[harmonic transition-state theory on rev-vdW-DF2] reaction hfac* → CF2C(O)CHC(CF3)O* + F* on Al-terminated θ-CuAl2(001), hfac: hexafluoroacetylacetonate (remark: this method missed its lab check on barriers): log10 of the reverse reaction rate per site in s⁻¹ at unit coverages and 300 °C = -6.4
[BEEF-vdW on rescaled rev-vdW-DF2 geometries] Cl in place of one Si atom 5.3 Å below the Si-terminated ZrSi2(021) surface, axes c < a < b (remark: the same calculation in rev-vdW-DF2 missed its lab check on pure metals): E_f(Cl_Si) vs. HCl(g) − 0.5 H2(g) and solid Si = 1.93 eV
[RPBE on rescaled rev-vdW-DF2 geometries] Cl in place of one Mo atom 5.2 Å below the Mo(111) surface (remark: the same calculation in rev-vdW-DF2 missed its lab check on pure metals): E_f(Cl_Mo) vs. HCl(g) − 0.5 H2(g) and solid Mo = 4.61 eV
[HSE06] baddeleyite-type HfO2, H_i-N_i pair, total spin moment of 0 μB in the 0 charge state and 1 μB in the -1 charge state (remark: one charge is never the lowest (negative U); the host also self-traps holes; such barriers missed their lab check, and real ones can be far lower): classical activation energy for hole capture at charge -1, from the CC diagram = 0.20 eV
[HSE06 + Boltzmann transport with a constant relaxation time] I1 Pd1 Te1 (P4_2/mmc), relaxed using the r2SCAN functional (remark: the same calculation in r2SCAN missed its lab check on Hall coefficients for a constant mean free path; without dispersion, so weakly bound layers or chains may lie too far apart; so anisotropic that a polycrystal's value can lie far from the mean; numerically unsure, as it hardly conducts in one direction): low-field ordinary Hall constant at 295 K for a field applied along the a direction (positive if hole-like) = -1.96 ×10⁻¹⁰ m³/C, 295 K low-field ordinary Hall coefficient (B along c, electrons negative, holes positive) = -297 ×10⁻¹⁰ m³/C, direction-averaged initial slope dρ_H/dB of the ordinary Hall resistivity at 295 K (negative if electron-like) = -100 ×10⁻¹⁰ m³/C
[r²SCAN ΔSCF] bixbyite In2O3, Br_O center, charge +1, atom: O with 4 In at 2.07 to 2.24 Å, 4.4 Å from the defect (remark: such values missed their lab check): E_B(O 1s) − E_B(O 1s, perfect crystal) = 0.68 eV, initial-state component of the oxygen 1s XPS chemical shift, referenced to the defect-free host = 0.61 eV, final-state term of the O 1s CLS (referenced to the defect-free bulk) = 0.07 eV
[harmonic transition-state theory on r²SCAN+rVV10//rev-vdW-DF2] CH2CHCHC(ads) → CHCHCHC(ads) + H(ads) on Al-terminated γ-TiAl(110) (remark: the same calculation in rev-vdW-DF2 missed its lab check on barriers; the slab's lower magnetic state isn't used): log10 of the forward rate constant in s⁻¹ at 200 °C = 7.8, log10 of the forward rate constant in s⁻¹ at 300 °C = 8.7, log10 of the forward rate constant in s⁻¹ at 400 °C = 9.4, log10 of the reverse reaction rate per site in s⁻¹ at unit coverages and 300 °C = 0.9
[r²SCAN+rVV10] unsupported (100) nanosheet comprising 6 cationic layers of orthorhombic Pca21-Hf0.5Zr0.5O2, polar axis c, Hf and Zr in alternate planes, 1×2 cell, bare, doped with 1 Sr for Hf and 1 O vacancy per 51 Å² cell, dopants in the second cation layer at the face with the lower vacuum level before doping (remark: not checked against measurements; includes a lasting rearrangement of the host): solution energy relative to rock-salt SrO and monoclinic HfO2 = 0.631 eV per Sr, Δ(ΔE_vac) on doping (higher minus lower vacuum-level face of the undoped film) = 0.33 eV
[r2SCAN] substitutional Ti on Si sites at the (101) twin boundary of C54-TiSi2, substituting for Si 2.1 Å from the boundary plane, one antisite atom per 0.80 nm², with a the shortest axis and c the longest (remark: not checked against measurements): segregation energy relative to a substitutional site in bulk TiSi2 (negative = favorable segregation) = -0.12 eV
[a mean-field microkinetic model on rev-vdW-DF2 (worse than guessing on published processes)] thermal ALD of TaSi2 on Si-terminated TaSi2(10-12) using Ta((CH3)3CN)(N(CH3)2)3 followed by SiH3Cl, doses: 10 Pa for 2 s then 100 Pa for 10 s, with 5 s purges (remark: this model missed its lab check; growth from the precursor alone may be false; the model has no sink for the precursor's carbon, so any that stays limits growth; some by-products' volatility is assumed; saturation is unsure, as dense layers rebuild the surface; no growth of TaSi2, with solid Si3N4 favoured; that may be false, as this functional puts deposition too far uphill; not yet steady): net growth per cycle (GPC) of Si at 400 °C = 0.042 atoms/nm², net growth per cycle (GPC) of Ta at 400 °C = 0.021 atoms/nm²
[HSE06] beta-Si3N4, Hf_Si center, total spin moment of 1 μB in the -1 charge state and 0 μB in the -2 charge state (remark: such values missed their lab check): ΔE_rel at q = -1, initial geometry q = -2 = 1.62 eV, HR factor, q = -1, starting at the q = -2 geometry = 33, ħΩ (charge -1, -1/-2 configuration coordinate) = 46 meV, ΔE_rel at q = -2, initial geometry q = -1 = 1.21 eV, HR factor, q = -2, starting at the q = -1 geometry = 21, ħΩ (charge -2, -1/-2 configuration coordinate) = 50 meV
[ωB97M-V/SMD//B3LYP-D4] the second transition state in the aqueous cleavage of the Si-H bond of Si(OH)2F-H by water, 3 further explicit waters, in pure water, associative path; at this point: Si-H breaks and H transfer: bond order (Wiberg) of the Si–H linkage to the departing fragment = 0.31, IAO net charge q(Si) of the central atom = 1.88 e, IAO charge q(H) of the leaving atom = -0.24 e
[harmonic transition-state theory on r²SCAN+rVV10//rev-vdW-DF2] CCCC* → 2 C2* on Si-terminated Mo3Si(110) (remark: the same calculation in rev-vdW-DF2 missed its lab check on barriers): log10 of the forward rate constant in s⁻¹ at 200 °C = 2.4, log10 of the forward rate constant in s⁻¹ at 300 °C = 4.3, log10 of the forward rate constant in s⁻¹ at 400 °C = 5.7, log10 of the reverse reaction rate per site in s⁻¹ at unit coverages and 300 °C = 2.2
[transition-state theory on HSE06-D3(BJ)//r²SCAN+rVV10] hydroxylated m-ZrO2(-111) surface (4.5 bridging OH/nm²), HfCl4 adsorbed on a full inhibitor layer of butanal (bound by butanal + H* → C4H9O*; 3.0 per nm²), in-plane cell area 1.33 nm² (remark: not checked against measurements; with estimated vibrations): Arrhenius E_des for intact molecular desorption at 250 °C = 1.77 eV, lg(k_des/s⁻¹), molecular desorption, T = 150 °C = -2.7, lg(k_des/s⁻¹), molecular desorption, T = 250 °C = 1.3, lg(k_des/s⁻¹), molecular desorption, T = 350 °C = 4.0
[rev-vdW-DF2] decomposition of adsorbed CH3CCH2 to adsorbed CH2CCH2 and adsorbed H on the nitrogen-terminated (10-11) face of ε-TaN (remark: this method missed its lab check): energy barrier for the surface reaction from the adsorbed initial state = 0.38 eV
[r²SCAN + transition-state theory with r²SCAN vibrations] Al3 Ni1 (Pnma), V_Al center (remark: this method missed its lab check on diffusion in compounds): log10 D_d ∥ b (defect diffusivity in cm²/s, T = 300 °C) = -7.2